Crystal	Space group	Case	Functional	Remark	Result
RuAl	Pm-3m	Ni_Ru at the unstable stacking fault (USF) of the [001](110) slip system	DFT-r2SCAN	this method probably overstates the magnetism	nickel Bader net charge at the nearest site to the fault plane -0.99 e; nearest-neighbour distance of Ni at the site closest to the fault plane 2.455 Å; Bader charge on Ni in the bulk-like region far from the fault -1.05 e; Ni nearest-neighbour distance far from the fault plane 2.577 Å
Pt3 cluster adsorbed on clean ZrN(100)	-	energetically best mounded or standing shape	r2SCAN+rVV10	the program warned about an electronic state	d_min(Pt-Pt) in the cluster 2.48 Å; nearest-neighbor distance to a surface N atom 2.04 Å; sum of the Bader charges of the cluster atoms -1.47 e; net spin magnetisation of the cluster by Hirshfeld partitioning 0.0 Bohr magnetons; energy to detach the cluster from the support with its shape held frozen (positive if bound) 9.44 eV
wz-Al0.75Sc0.25N:Mg,Si with 4.17% Mg and 4.17% Si as percentages of all cation sites	-	unstressed, disorder represented by a single Al32Sc12Si2Mg2N48 quasirandom cell	DFT (LDA)	-	longitudinal wave velocity along the c axis at constant electric displacement 9.04 km/s
B substituting for Si at the (011) twin boundary in C54 TiSi2	-	3.53 solute atoms per nm², with a the shortest axis and c the longest	LAK + Landauer transport	the same calculation in r2SCAN missed its lab check on pure metals' clean boundaries; may not be converged	RA_doped − RA_clean 0.014 fΩ m²; resistance-area product 0.829 fΩ m²; average reflection probability R 33.8 %; area-normalized Landauer conductance 0.4075 ×10¹⁵ S/m²
bare Mo(110)	-	reaction [O]* + MoCl5 → Cl* + [O]MoCl4* at a full inhibitor layer of pivalic acid (bound by tBuCOOH → C5H9O* + O* + ½ H2; 2.6 per nm²), 1.54 nm² cell, gas at 10 Pa	transition-state theory on optB88-vdW//r2SCAN+rVV10	not checked against measurements; from a constrained structure, not a true saddle; other bonds change too; the adsorbed precursor is ionized, so this holds only at about one per cell; the product can fall back, so it assumes a further step that takes 1 s; the rate leaves out the wait in a deeper state, so may be far too fast; the top may be a constrained point on the way into the layer; with estimated vibrations	common logarithm of the net per-site reaction rate in s⁻¹ at 250 °C, competition from other reactions ignored -2.0; common logarithm of the net per-site reaction rate in s⁻¹ at 400 °C, competition from other reactions ignored -4.8; common logarithm of the net per-site reaction rate in s⁻¹ at 550 °C, competition from other reactions ignored -6.5
bare W(110)	-	reaction Ru(EtCp)2 → C14H17Ru* + H* (by C-H scission; Ru(EtCp)2 = bis(ethylcyclopentadienyl)ruthenium) at a full inhibitor layer of acetylacetone (enol) (bound by Hacac → C5H7O2* + ½ H2; 2.7 per nm²), less one molecule per cell,, 1.48 nm² cell	r2SCAN+rVV10	a spectator ligand has slipped on or left its metal	Bader net atomic charge of the reacting W at the saddle point 0.36 e; Bader net atomic charge of the reacting C at the saddle point -0.51 e; Bader net atomic charge of the reacting H at the saddle point -0.15 e
hexagonal GaN	-	N antisite on the Ga site, charge 0, atom: N with 3 N at 1.55 Å, part of the defect	PBEsol ΔSCF on r2SCAN geometries	such values missed their lab check	N 1s core-electron binding energy shift (ΔCEBE) relative to the pristine lattice 3.55 eV
diamond cubic Si	Fd-3m	interstitial Si, charge -1, spin 1/2, about C2v symmetry, nucleus: Si with 4 Si at 2.35 to 2.36 Å, 6.72 Å from the atom with the most spin, mean of 4 alike	r2SCAN on HSE06 geometries	probably depends on the cell's size; sensitive to the k-mesh	atomic spin population (Voronoi partitioning) 0.005 electrons